With r2SCAN+rVV10, we obtain for Sb33Ge26As11Te30 glass (remark: a learned potential made the glass) a density ρ of 5.732 g/cm^3, a Young's modulus (Y) of 31.368 GPa, an average CN of 3.070, a bond length averaged over all bonds of 2.723 Å and an energy of formation ΔEf of 0.080 eV per atom.
With r2SCAN+rVV10, we obtain for Si0.7Ca0.24Ba0.06O0.406N0.863 glass (remark: a learned potential made the glass) a ⟨Z*⟩ of Ba of 2.74 e, a ⟨Z*⟩ of Ca of 2.40 e, a ⟨Z*⟩ of N of -2.38 e, a ⟨Z*⟩ of O of -2.08 e and a ⟨Z*⟩ of Si of 3.09 e.